formula	case	theory	result
gaseous SiOI2	name: diiodooxosilicon	ωB97M-V without VV10//ωB97X-D3(BJ)	permanent dipole moment (PDM) 3.79 D
gaseous AlCl2(OPh)	-	PBE0-D3(BJ)	dipole moment of the molecule, μ 0.98 D; ε_HOMO -6.83 eV; calculated E_gap (HOMO-LUMO) 5.58 eV; vibrational zero-point energy 259.2 kJ/mol; molar entropy under standard conditions of pressure, 298 K 431 J/(mol K); strongest IR band position (harmonic) 1334 cm^-1
gaseous SiH3SiH2Cl	-	ωB97X-D3(BJ)	electric dipole magnitude 1.44 D
gaseous Mo(NH2NH)Cl3	-	ωB97X-D3(BJ)	electric dipole magnitude 6.56 D